Computed values

According to PBEsol, AlN in the flat-layer P6_3/mmc-type hexagonal structure (planarity imposed), with Mg on 16.7% and Sn on 16.7% of cation sites (fully relaxed, single Al$_{32}$Mg$_8$Sn$_8$N$_{48}$ SQS) (remark: not checked against measurements) has an E − E$_{wz}$ of 194.1 meV per formula unit.

At the PBEsol on HSE06 geometries level, the (N$_\text{O}$–Cu$_\text{i}$) defect complex in alpha-Al$_2$O$_3$ in R-3c, no. 167 (charge +3, spin 3/2, about C1 symmetry, nucleus: Cu with 5 O at 1.91 to 1.98 Å, 1 N at 1.93 Å and 1 Al at 2.28 Å, part of the defect, 1.93 Å from the atom with the most spin) shows a Voronoi spin population of the atom of 0.844 electrons.

At the rev-vdW-DF2 level, the reaction AlH2(dmap)* → AlH2* + dmap* on Al/Cu-terminated η2-CuAl(001) (axes b < c < a) (dmap: 1-dimethylamino-2-propoxide) (remark: this method missed its lab check) shows an E$_a$ from the adsorbed reactant of 1.77 eV and a TS energy vs. gas-phase reactant of -0.89 eV.

According to r²SCAN, a Zn atom (bonded to 4 O; 2.83 Å from the defect) at an O vacancy (charge 0; the missing O was bonded to 2 In and 1 Zn; nearest metals In at 2.0 Å, In at 2.1 Å, Zn at 2.6 Å, Zn at 2.8 Å and Zn at 3.4 Å) in indium zinc oxide (amorphous, 1 In per 3 Zn) (remark: not checked against measurements; a learned potential made the glass; it may ionize in a larger cell; with the core hole its sign may differ) has an initial-state chemical shift of the Zn 1s binding energy from its mean in the defect-free film of 0.34 eV and an initial-state ΔBE(Zn 1s) vs. the same atom without the defect of 0.19 eV.